Simulation summary

* non-crystalline SiO$_2$ with 4.1 surface OH groups per square nanometer, reaction O-H* + Ta(NMe2)5 → O-Ta(NMe2)4* + HNMe2 (Ta(NMe2)5 = pentakis(dimethylamido)tantalum) at a full inhibitor layer of acetic acid (bound by AcOH + OH* → C2H3O2* + H2O; 3.4 per nm²), 1.45 nm² surface unit cell, gas-phase pressure of 10 Pa: transition-state theory on ωB97M-V//r²SCAN+rVV10 (remark: not checked against measurements; one patch of a glass that a learned potential made; the slab has a lower form; with estimated vibrations) log10 of the net rate per site in s⁻¹ at 150 °C, for this reaction in the absence of competing ones -12.4, log10 of the net rate per site in s⁻¹ at 250 °C, for this reaction in the absence of competing ones -11.0, log10 of the net rate per site in s⁻¹ at 350 °C, for this reaction in the absence of competing ones -10.0
* bcc Mo(110) with a single Cl adatom per supercell, surface unit cell of area 112 Å²: r2SCAN d_Mo-Cl (mean, added atom–substrate bonds) 2.55 Å
* Sn substituting for Ni at the Σ3 (112)[1$\bar{1}$0] symmetric tilt grain boundary in CsCl-type NiAl, solute concentration per unit boundary area: 4.98 nm⁻²: r2SCAN (remark: the solute changed the boundary's structure) minimum Sn-Ni distance 2.59 Å, minimum Sn-Al distance 2.66 Å, additional expansion perpendicular to the boundary plane vs. the clean boundary 1.13 Å
* WSi$_2$ [I4/mmm, tetragonal], substitutional platinum impurity at the silicon site (PtSi): r2SCAN defect relaxation volume (225-site supercell) 6.7 Å³, shortest defect–Si distance 2.50 Å, off-center displacement of the Pt defect atom 0.09 Å, net atomic charge of the Pt defect atom from Bader analysis -1.36 e
* Nb [Im$\bar{3}$m, cubic], substitutional bromine impurity (BrNb): LAK + defect scattering theory specific residual resistivity (dilute limit) 6.79 μΩ cm per at.%
* amorphous In-Zn mixed oxide with a molar In-to-Zn ratio of 5:1, In atom (neighbours O at 2.10, 2.15, 2.16, 2.16 and 2.19 Å; nearest metal In at 2.93 Å; 2.15 Å from the defect) at an O vacancy (charge +1; the missing O was bonded to 4 In; nearest metals In at 1.9 Å, In at 2.1 Å, In at 2.4 Å, In at 2.9 Å and In at 3.7 Å): LAK on r²SCAN geometries (remark: not checked against measurements; a learned potential made the glass; it may ionize in a larger cell; the isotropic part lacks core polarization; this form is never the stable one in HSE06) ¹¹⁵In Fermi contact hyperfine coupling 438 MHz, smallest-magnitude principal value of the ¹¹⁵In hyperfine tensor 408 MHz, ¹¹⁵In hyperfine coupling tensor principal component (intermediate in magnitude) 411 MHz, strongest principal hyperfine coupling to the indium-115 nucleus 494 MHz
* amorphous InGaZnO$_4$ generated with a cooling rate of 270 K/ps, O atom (bonded to 2 Ga and 1 Zn at 1.81 to 1.97 Å), defect-free, melt-quenched sample 6: HSE06 on r²SCAN geometries (remark: such values missed their lab check; a learned potential made the glass) ¹⁷O quadrupolar coupling constant C_Q 5.42 MHz
* freestanding MgO thin film with (210) surfaces and 16 cation layers derived from the Fm-3m rocksalt structure, 2×1 slab, coverage of 2 H$_2$O per 39 Å² on each face: r²SCAN on r²SCAN+rVV10 geometries (remark: the same calculation in r2SCAN+rVV10 missed its lab check) surface formation energy (mean of both faces, relative to the crystal and free H2O at 0 K) 0.24 J/m², integral adsorption energy per H$_2$O, starting from the uncovered film (negative for exothermic uptake) -1.983 eV
* the gas-phase dissociation ScCl2I → ScCl2 + I: PBE0-D3(BJ)//ωB97X-D3(BJ) (remark: not checked against measurements) ΔE$_{diss}$(0 K) 3.77 eV
* non-polar Pbcn phase of HfO$_2$ with 3.12% of the cations replaced by La and 3.12% by Ta, σ = 0, single SQS configuration, Hf$_{30}$LaTaO$_{64}$: HSE06 on r²SCAN+rVV10 geometries (remark: not checked against measurements) highest occupied state relative to that of the ferroelectric Pca2_1 phase (anion alignment) -0.30 eV, CBM relative to the polar Pca21 phase's CBM, anion-aligned 0.26 eV
* amorphous-phase In$_2$O$_3$, In atom (bonded to 5 O at 2.04 to 2.20 Å), defect-free, melt-quenched sample 1: r2SCAN (remark: such values missed their lab check, which had only other elements; a learned potential made the glass) ¹¹⁵In C_Q -229 MHz, EFG tensor asymmetry 0.66
* acetone adsorbed on a free monolayer of MoS2, coverage 0.72 per nm², intact: r²SCAN+rVV10 minimum non-bonding separation of adsorbate O from surface S 3.36 Å
* amorphous Ga-Zn mixed oxide with a molar Ga-to-Zn ratio of 1:1, O atom (bonded to 2 Ga and 1 Zn; 3.52 Å from the defect) at an O vacancy holding one H (charge +1; as H on metal; the missing O was bonded to 2 Ga and 1 Zn; nearest metals Zn at 1.9 Å, Ga at 2.1 Å, Ga at 2.2 Å, Ga at 3.2 Å and Zn at 3.2 Å): r2SCAN (remark: not checked against measurements; a learned potential made the glass; without the cell's charged background, about 0.2 eV higher per unit of positive charge; with the core hole its sign may differ) O 1s binding energy shift in the initial-state approximation, relative to the O mean in the pristine film -0.58 eV, initial-state O 1s core-level binding energy shift relative to the same atom in the defect-free structure -0.31 eV
* gaseous HfH2F2, name: difluorodihydridohafnium: r²SCAN-D4//ωB97X-D3(BJ) (remark: not checked against measurements) vertical ionization potential 11.03 eV, adiabatic ionization energy (AIE) including structural rearrangement of the cation 9.20 eV, EA_v 0.31 eV, adiabatic electron affinity 0.40 eV, negative-ion vertical detachment energy 1.14 eV
* the gas-phase dissociation Si(SiMe3)Cl2 → Si(SiMe3)Cl + Cl: CCSD(T)//ωB97X-D3(BJ) (remark: not checked against measurements) ΔE$_{diss}$(0 K) 3.66 eV
* electron-impact ion-pair formation from gas-phase HfHCl$_2$ giving HfCl$_2$⁺ and H⁻: r²SCAN-D4//ωB97X-D3(BJ) (remark: not checked against measurements) 0 K thermochemical threshold energy 9.82 eV
* amorphous multicomponent oxide with In, Ga and Zn cations in a mole ratio of 1:2:1, O atom (bonded to 1 In and 2 Ga at 1.87 to 2.13 Å), defect-free, melt-quenched sample 1: HSE06 on r²SCAN geometries (remark: such values missed their lab check; a learned potential made the glass) ¹⁷O quadrupolar coupling constant C_Q 7.21 MHz
* H$_2$O$_2$/Si(100)-(2×1)-H (one H bonded to each dimer atom), coverage 0.85 × 10¹⁴ cm⁻², molecular state: r²SCAN+rVV10 (remark: at best metastable, as a reacted form is lower in r2SCAN+rVV10) net charge of the adsorbed species by Bader partitioning -0.05 e, vacuum-level change caused by the adsorbate 0.11 eV
* 4H-SiC [P6$_3$mc, hexagonal], fluorine in an interstitial position (F$_{\mathrm{i}}$), 4H polytype, charge state -1: r2SCAN minimum principal value of the onsite force-constant tensor Φ$_{ii}$ of the fluorine atom 14.9 eV/Å², intermediate principal value of the onsite force-constant tensor Φ$_{ii}$ of the fluorine atom 16.8 eV/Å², on-site IFC of F (stiffest axis) 16.8 eV/Å²
* reaction HF* → F* + H* on N-terminated ε-TaN(10-11): r²SCAN+rVV10//rev-vdW-DF2 (remark: the same calculation in rev-vdW-DF2 missed its lab check; no saddle, as the path falls straight to the products; a reactant or product has no intact minimum) E$_{max}$ of the proposed path vs. gas-phase reactant -0.97 eV
* CaF2 [Fm-3m], interstitial As: r²SCAN with HSE06 band edges (remark: a lower state may be missing; the host's gap may be too narrow) (+2/+1) charge transition level above the VBM 4.72 eV, (+2/+1) charge transition level below the CBM 4.72 eV
* single Y atom on a freestanding h-BN monolayer with a tetravacancy made by removing one nitrogen atom and its three nearest neighbours: RPBE on r²SCAN+rVV10 geometries (remark: not checked against measurements; leaving the opening costs more; this method shows no barrier at that structure) E$_b$ for penetration through the sheet, from the landing site -0.02 eV
* porous organosilicate glass (SiCOH) with two methyl groups to three Si (modelled as Si27C18O45H54), one He atom, at one cell's bottleneck, centred 3.19 Å from the nearest atom of the undisturbed glass, closest contact He to H 3.22 Å: r²SCAN+rVV10 (remark: the glass is a bond-switching model) jump distance 2.5 Å, maximum net host-atom displacement Δr$_{max}$ for the jump 0.0 Å, single-hop migration barrier from the shallower site (coarser settings) 0.00 eV, activation energy for that single hop out of the deeper well (coarser computational settings) 0.01 eV
* hydroxylated monoclinic HfO$_2$($\bar{1}$11) slab carrying 2.3 bridging and 2.3 terminal OH groups per square nanometer, band of the rock of CH3 bonded to C (mixed with the twist of CH2 bonded to C and Zn; the higher in wavenumber of 2 such; one mode per cell) at the reacting site after the step O-H* + ZnEt2 → O-ZnEt* + C2H6, in-plane cell area of 1.3 nm²: PBEsol (remark: not checked against measurements; the product may have lower forms) I$_{IR}$ per cell (E ⊥ surface) 0.3 km/mol